First-principles data

[RPBE//r2SCAN+rVV10] H-covered 4H-SiC(0001) with bilayer steps, reaction SiH4(g) + H* → SiH3* + H2(g) (exchange with a surface group; the molecule's Si atom gives one of its own H atoms to the leaving group, and takes the surface's) at a surface C atom at a step's edge, 2.62 nm² cell (remark: not checked against measurements; a higher saddle may lie on the way; the saddle covers only a later part of the step; the saddle covers only part of the step): reverse barrier height with respect to the products in their adsorbed state = 2.55 eV
[r²SCAN] amorphous In-Zn oxide (In:Zn = 1:5), O atom (bonded to 1 In and 3 Zn; 3.14 Å from the defect) at an O vacancy (charge 0; the missing O was bonded to 1 In and 3 Zn; nearest metals Zn at 1.7 Å, In at 1.8 Å, Zn at 2.1 Å, Zn at 2.2 Å and Zn at 3.2 Å) (remark: not checked against measurements; a learned potential made the glass; includes a lasting rearrangement of the glass; with the core hole its sign may differ): initial-state ΔBE(O 1s) vs. the O mean in the defect-free film = -0.03 eV, initial-state O 1s core-level binding energy shift relative to the same atom in the defect-free structure = 0.07 eV
[DD-RSH-CAM] ZnMgO2 (Pmc21), cobalt replacing magnesium, an ordered alloy: shortest Co–O separation, defect charge +3 = 1.78 Å, off-centre displacement of the Co atom at charge +3 = 0.02 Å, shortest Co–O separation, defect charge +1 = 1.86 Å, off-centre displacement of the Co atom at charge +1 = 0.02 Å, shortest Co–O separation, defect charge 0 = 1.99 Å, off-centre displacement of the Co atom at charge 0 = 0.00 Å
[r2SCAN+rVV10 on r2SCAN geometries] isolated Rh atom dissolved in bond-switching-generated amorphous SiO2 of standard density, mean over cells' lowest sites (remark: not checked against measurements; the glass is a bond-switching model; inside a band): triple donor level (3+/2+) above E_v = -1.57 eV
[r2SCAN+rVV10] amorphous CaMgSi2O6, one H2 molecule, at one cell's bottleneck, in a ring of 1 Ca, 2 Mg, 2 Si and 5 O atoms, centred 1.73 Å from the nearest atom of the undisturbed glass, closest contact H to O 1.81 Å (remark: a learned potential made the glass): jump length across the barrier = 4.1 Å, largest net atomic displacement in the glass network on barrier crossing = 0.2 Å, hopping barrier for that one jump from its shallower minimum, using coarser settings = 0.98 eV, hopping barrier for that one jump from its deeper minimum, using coarser settings = 1.31 eV
[r2SCAN+rVV10 on rev-vdW-DF2 geometries] bare RuO2(110) surface, ordered monolayer of the carboxylic acid C7H6O2 (R-COOH → RCOO* + H*, R = phenyl, H* on a surface anion), 5.1 molecules per nm², 2 per cell (remark: not checked against measurements; r2SCAN+rVV10's magnetism here may be an artefact; not every molecule is bonded to the surface; protons moved, so the layer isn't quite the equation's product; without spin, though the layer may be magnetic): grafting energy per molecule from the vapour onto the ungrafted surface (favourable when negative) = -2.28 eV
[LAK on r2SCAN geometries] a-Ga2O3, O atom (bonded to 3 Ga at 1.85 to 1.91 Å) (the lower in coupling of 2 such), defect-free, quenched sample 6 (remark: such values missed their lab check; a learned potential made the glass): C_Q (e²qQ/h) of ¹⁷O = 5.48 MHz
[r²SCAN] Ga vacancy near the Al2O3/As-terminated In0.5Ga0.5As(001) interface, 2.4 Å into the In0.5Ga0.5As from interface 1, the upper As-terminated (001) face of In0.5Ga0.5As against Al2O3, at a site bonded to 4 As (remark: one site in one model; one charge is only metastable; the defect moves or rebonds away from this site; includes a wider rearrangement of the stack; not converged with the cell's size; the same calculation in HSE06 missed its lab check): (+1/-1) charge transition level above the VBM of In0.5Ga0.5As = -0.14 eV
[r²SCAN] Mg-doped 3C-SiC (F-43m) with 6.25% of the C sites substituted (3.0×10²¹ cm⁻³), periodic array of neutral dopants, at the undoped r2SCAN lattice, site symmetry 3m, no spin-orbit coupling (remark: not checked against measurements; another form is close in energy, and other methods may prefer it): valence-band shift ΔE_v relative to the undoped crystal, aligned at the host cores = -0.325 eV, spectral weight retained by the valence band edge = 62 %, Mg contribution to the valence band maximum = 0.5 %, conduction-band shift ΔE_c relative to the undoped crystal, aligned at the host cores = -0.126 eV, fraction of spectral weight preserved at the conduction band edge = 74 %, fraction of the conduction band edge state on magnesium = 0.9 %
[ωB97M-V/C-PCM//B3LYP-D4] wet-etch step in which HF in water breaks the Ge-O bond of the GeO2 cluster model Ge(OH)3-OGe(OH)3, 1 further explicit water, etchant at 1 mol/L, associative path (remark: this method missed its lab check): fourth transition-state free energy with respect to infinitely separated reactants (germanium–oxygen bond cleavage, 25 °C) = 11.9 kJ mol⁻¹, ΔG_PC relative to isolated reactants (T = 25 °C) = 14.4 kJ mol⁻¹
[rev-vdW-DF2] a-SiO2 with 4.1 surface OH sites per nm², band of the bend of OH bonded to Si (mixed with the motion of the slab's own bonds; the higher in wavenumber of 2 such; one mode per cell) at the reacting site before the step O-H* + Si2Cl6 → O-Si(SiCl3)Cl2* + HCl (SiCl3 = trichlorosilyl), 1.5 nm² cell (remark: such values missed their lab check in r2SCAN+rVV10; one small patch, and a learned potential made the glass; less sure, as it couples to atoms that were held): harmonic vibrational frequency = 852 cm^-1
[HISS] N_Ge near the GeO2/Ge(001) interface, 4.0 Å into the Ge from interface 1 (remark: one site in one model; the same calculation in HSE06 missed its lab check): E_t − E_v (0/-1), Ge = 0.26 eV
[harmonic transition-state theory on optB88-vdW//rev-vdW-DF2] the reaction Hf(CH3)(Cp)* → Hf(Cp)* + CH3* on Si-terminated HfSi(210) (axes b < c < a) (remark: the same calculation in rev-vdW-DF2 missed its lab check on barriers): 200 °C forward rate constant, log10(k/s⁻¹) = -1.6, 300 °C forward rate constant, log10(k/s⁻¹) = 1.0, 400 °C forward rate constant, log10(k/s⁻¹) = 2.8, log10 of the backward rate constant in site⁻¹ s⁻¹ at 300 °C and unit coverages = 10.5
[HSE] MgZnSe2 (P-4m2), Ru on Zn's site, an ordered alloy: shortest Ru–Se separation, defect charge -1 = 2.55 Å, off-centre displacement of the Ru atom at charge -1 = 0.00 Å
[CCSD(T)//ωB97X-D3(BJ)] gaseous ZrF4(OH2), name: aquatetrafluorozirconium (remark: not checked against measurements; DFT may falsely share the charge between the ion's pieces): IP_ad (cation is a complex of weakly interacting fragments) = 11.90 eV
[RPBE//rev-vdW-DF2] splitting of surface-bound MoO2Cl2 into adsorbed MoO2Cl and one chlorine adatom on the silicon-terminated (110) face of Mo3Si precovered with 14.8 hydrogen atoms per square nanometer, 1.35 nm² cell (remark: the layer rearranges into a higher form than its reference, and a lower one may exist): transition-state energy relative to the gas-phase reactant = -0.16 eV, TS energy shift, covered minus clean surface, gas-referenced = 0.82 eV
[HSE] diamond-cubic germanium, divacancy, net spin 2 μB at charge -2 and 1 μB at charge -3 (remark: the spin is unsure; a lower electronic state was found; less sure for a partly filled level; such barriers missed their lab check, and real ones can be far lower): Marcus barrier height for electron trapping at the defect with charge -2 = 0.24 eV, Marcus hole-capture barrier, q = -3 = 0.93 eV
[TASK] V_O near an interface of ZrO2/SiO2/Si(001), 0.8 Å into the amorphous SiO2 from interface 3, the second interface of SiO2 with ZrO2, at a site bonded to 1 Si + 2 Zr (remark: one site in one model; a nearby site is lower; a lower state of another sort isn't counted; not converged with the cell's size; the same calculation in HSE06 missed its lab check): effective correlation energy U_eff at charge state +1 = -0.11 eV
[harmonic transition-state theory on RPBE//rev-vdW-DF2] elementary step Ir(acac)3* → Ir(CH3C(O)CC(CH3)O)(acac)2* + H* on Ir(211) with 1.1 acac nm⁻² preadsorbed, 1.82 nm² cell, acac: acetylacetonate (remark: may be too fast, as any rise to the separated fragments isn't counted; the reactant is unbound in this method, so this means little): 200 °C forward rate constant, log10(k/s⁻¹) = 5.3, 300 °C forward rate constant, log10(k/s⁻¹) = 6.7, 400 °C forward rate constant, log10(k/s⁻¹) = 7.7
[rev-vdW-DF2] ferromagnetic Ni(111) with subsurface interstitial H, the most weakly bound atom of an adsorbed layer of 14.7 H atoms/nm² (7 per cell), with the others left on the surface, most stable site 2.15 to 4.3 Å deep: largest H-induced displacement of a host atom (all H atoms in the cell combined) = 0.14 Å, H-induced host strain energy (supercell total for all H atoms) = 0.15 eV
[GGA-PBEsol] titanium aluminide (P4/mmm), carbon atoms inserted at random interstitial positions, 5.9 per 100 lattice sites: typical nearest-neighbor distance d(C–C) = 3.15 Å, typical nearest-neighbor distance from C to Al = 2.02 Å, typical nearest-neighbor distance from C to Ti = 2.06 Å, typical nearest-neighbor distance d(Al–Al) = 2.80 Å, typical nearest-neighbor distance from Al to Ti = 2.80 Å, typical nearest-neighbor distance d(Ti–Ti) = 2.79 Å
[RPBE on r2SCAN geometries] MoP (P-6m2), dissolved Nb, rich limits set by the pure elements or spontaneous vacancies, ignoring other compounds (remark: not checked against measurements): equilibrium E_a for interstitial diffusion from the ground-state site, Mo-rich = 8.23 eV, equilibrium E_a for interstitial diffusion from the ground-state site, P-rich = 9.49 eV
[harmonic transition-state theory on rev-vdW-DF2] reaction Ti(CH3)2Cp2* → Ti(CH2)(CH3)Cp2* + H* on Si/Ti-terminated C54-TiSi2(131) (axes a < b < c) (remark: this method missed its lab check on barriers; the barrier may be too low, as DFT didn't follow the whole path): 200 °C forward rate constant, log10(k/s⁻¹) = 5.5, 300 °C forward rate constant, log10(k/s⁻¹) = 6.7, 400 °C forward rate constant, log10(k/s⁻¹) = 7.5, log10 of the reactive uptake coefficient per gas-surface collision at T = 300 °C = 0.0
[r²SCAN] amorphous phase of In-Ga-Zn-O with 1:3:6 cation stoichiometry, O atom (bonded to 1 Ga and 2 Zn; 3.80 Å from the defect) at interstitial H (charge -1; as a hydroxyl; nearest metals Zn at 2.5 Å, Zn at 2.6 Å, In at 2.7 Å, In at 2.8 Å and In at 3.1 Å) (remark: not checked against measurements; a learned potential made the glass; metals trap two of the electrons, and in HSE06 such forms are almost never as stable as charge +1; without the cell's charged background, about 0.2 eV higher per unit of positive charge; with the core hole its sign may differ): initial-state ΔBE(O 1s) vs. the O mean in the defect-free film = 0.08 eV, initial-state O 1s core-level binding energy shift relative to the same atom in the defect-free structure = 0.10 eV
[HSE] vacancy on the Si site near the interface of the Hf0.5Zr0.5O2/SiO2 layers on Si(001), 1.7 Å into the Si from interface 1, the upper (001) face of Si against SiO2, at a site bonded to 4 Si (remark: one site in one model; one charge is only metastable; the defect moves or rebonds away from this site; includes a wider rearrangement of the stack; this method missed its lab check; includes rebonding): mass-weighted displacement ΔQ between charge states +2 and 0 = 13.2 amu^½ Å
[G0W0@ωB97X-D3(BJ)//ωB97X-D3(BJ)] gaseous SnF4(OMe2), name: (dimethyl ether)tetrafluorotin (remark: not checked against measurements): E_B of occupied level 2 (numbered from the HOMO, degenerate levels grouped) = 14.2 eV, E_B of occupied level 3 (numbered from the HOMO, degenerate levels grouped) = 14.2 eV, E_B of occupied level 4 (numbered from the HOMO, degenerate levels grouped) = 14.5 eV, E_B of occupied level 5 (numbered from the HOMO, degenerate levels grouped) = 14.6 eV, E_B of occupied level 6 (numbered from the HOMO, degenerate levels grouped) = 14.9 eV, E_B of occupied level 7 (numbered from the HOMO, degenerate levels grouped) = 15.5 eV
[HSE06 on r2SCAN geometries] amorphous phase of In-Ga-Zn-O with 4:2:3 cation stoichiometry, O atom (bonded to 2 In and 2 Zn; 3.68 Å from the defect) at an O vacancy (charge +2; the missing O was bonded to 1 In, 1 Ga and 1 Zn; nearest metals In at 2.3 Å, Zn at 2.7 Å, Zn at 2.7 Å, Ga at 3.2 Å and Ga at 3.4 Å) (remark: such values missed their lab check; a learned potential made the glass; includes a lasting rearrangement of the glass; the sign means little, as η is near 1): C_Q (e²qQ/h) of ¹⁷O = 1.72 MHz
[GGA-PBEsol] cell of 16 BaO formula units in the NaCl structure with 2 Ca substituting for Ba, one quasi-random cell, stress-free, space group Fmm2, pseudocubic axes a ≤ b ≤ c, single domain at 0 K and fixed strain (remark: not checked against measurements; functionals disagree on whether it's polar; seems to include a switch that may be irreversible; the cell is polar, so this may be a frozen ferroelectric's response): b-axis relative permittivity between −1 and +1 MV/cm = 106, induced polarization ΔP along b at E = 1 MV/cm = 9.26 μC/cm2, b-axis energy storage density (ESD) at 1 MV/cm = 2.11 J/cm³
[HSE06 ΔSCF on r2SCAN geometries] amorphous gallium-zinc oxide (5:1 Ga:Zn), Ga atom (neighbours O at 1.92, 1.96 and 1.99 Å; H at 1.61 and 1.87 Å; nearest metal Ga at 3.02 Å; 1.61 Å from the defect) at an O vacancy holding two H (charge 0; as two H on metals; the missing O was bonded to 2 Ga and 1 Zn; nearest metals Ga at 1.7 Å, Ga at 1.9 Å, Zn at 2.0 Å, Ga at 3.0 Å and Ga at 3.2 Å) (remark: not checked against measurements; a learned potential made the glass): gallium 2p core-level binding energy minus its mean value in the film without defects = 0.14 eV
[r2SCAN on r2SCAN+rVV10 geometries] bare m-HfO2(001) surface, surface Hf atom (bonded to 5 O, and to 3 F of the adsorbate; 1.1 Å below the adsorbate-free surface's top heavy atom) beside intact adsorbed WF6, coverage 0.95 per nm² (remark: the surface is metastable, as it has a lower form; at best metastable, as a reacted form is lower; a bond of the surface opens): ground-state q_Bader(Hf) = 2.67 e, net Bader charge of the core-ionized hafnium atom, core-hole charge included = 2.83 e
[HSE06 on r2SCAN+rVV10 geometries] antipolar orthorhombic (Pbca) ZrO2 co-doped with 6.25 cat.% Al and 6.25 cat.% Ta, clamped to the polar phase's (001) plane at 0% biaxial strain, in its own lowest orientation, one quasi-random Zr28Al2Ta2O64 cell (remark: not checked against measurements): HOMO offset relative to the polar Pca2_1 film, with levels aligned at the anions = -0.04 eV, CBM position referenced to the CBM of the polar Pca21 film, using anion alignment = -0.15 eV
[ωB97M-V//ωB97X-D3(BJ)] pre-reaction complex of the gas-phase ligand exchange CuI + SiCl4 → CuCl + SiCl3I, singlet (remark: not checked against measurements): enthalpy relative to the separated reactants at 298 K = -62.0 kJ mol⁻¹